Calculated properties

Task: estimate the r²SCAN+rVV10 result for Gd$_{5}$Sb$_{3}$ in #193.
Answer: bulk modulus 66 GPa

Q: What does r2SCAN meta-GGA give for MnCo$_{5}$Ga$_{6}$ in #71?
A: The bulk modulus is 165 GPa.